Y₂ScInN₄ in R3m, No. 160 (-4.5% (0001) biaxial strain, out-of-plane dimension fixed) was studied in PET-OMat-S (machine-learned potential), where its energy relative to the unstrained cell equals 77.48 meV/atom and its mean in-plane stress, positive in tension equals -22.58 GPa.

Within MACE-MPA-0 (machine-learned potential), ScIn₂GaO₆ in R3, No. 146 (biaxial ε∥ = -1.2%, (0001) plane) is found to have an energy relative to the unstrained cell of 3.465 meV/atom and a mean in-plane stress, positive in tension of -3.881 GPa.

In2PAs in P-4m2 (+1.5% biaxial strain in the (001) plane) was studied in PET-OMAD-S (machine-learned potential), where its energy relative to the unstrained cell equals 2.820 meV/atom and its mean in-plane stress, positive in tension equals 1.100 GPa.

Within SevenNet-l3i5+D3(BJ) (machine-learned potential), InGa₃Se₃S in P3m1, No. 156 (biaxial ε∥ = +2.4%, (0001) plane) is found to have an energy relative to the unstrained cell of 8.770 meV/atom and a mean in-plane stress, positive in tension of 2.245 GPa.

Within Stillinger-Weber (force field), Cd₃S₂Se in P3m1, No. 156 (biaxial ε∥ = -0.75%, (0001) plane) is found to have an energy relative to the unstrained cell of 1.174 meV/atom and a mean in-plane stress, positive in tension of -0.989 GPa.

CoPd in Pmmn, No. 59 (+1.5% (010) biaxial strain, out-of-plane dimension fixed) was studied in GGA-PBEsol (remark: doubtful), where its energy relative to the unstrained cell equals 7.059 meV/atom.

Pb₃MgSnS₅ in I4mm, No. 107 (biaxial ε∥ = +2%, (100) plane) was studied in LDA, where its energy relative to the unstrained cell equals 6.227 meV/atom and its mean in-plane stress, positive in tension equals 2.051 GPa.

In₂GaSb₃ in Imm2, No. 44 (ε_[100] = +1.2%, uniaxial) was studied in AM05, where its energy relative to the unstrained cell equals 0.736 meV/atom and its uniaxial stress, positive in tension equals 0.655 GPa.

Within GFN1-xTB (tight binding), Al4SbAs3 in P-43m (-0.75% biaxial strain in the (001) plane) is found to have an energy relative to the unstrained cell of 0.582 meV/atom and a mean in-plane stress, positive in tension of -0.571 GPa.

In₄P₃Sb in Amm2, No. 38 (ε_[010] = -1.2%, uniaxial) was studied in LDA, where its energy relative to the unstrained cell equals 1.005 meV/atom and its uniaxial stress, positive in tension equals -0.997 GPa.

Within GGA-PBEsol, spinel magnesium thioaluminate (biaxial ε∥ = +1%, (001) plane) is found to have an energy relative to the unstrained cell of 0.897 meV/atom and a mean in-plane stress, positive in tension of 0.815 GPa.

Ga₃Al₃As₂Sb₄ in Cm, No. 8 (biaxial ε∥ = -2.4%, (100) plane) was studied in PET-OMat-S (machine-learned potential), where its energy relative to the unstrained cell equals 11.02 meV/atom and its mean in-plane stress, positive in tension equals -2.730 GPa.